Computed values

formula & symmetry & system & functional & result \\
\hline
orthorhombic NbGe & Immm & (110) surface & DFT (r2SCAN) & surface energy 1.51 J/m² \\
tetragonal MoTaN & P4/nmm & (001) surface & BEEF-vdW, on RPBE's structures & O adsorption energy (BEEF-vdW) -0.42 eV \\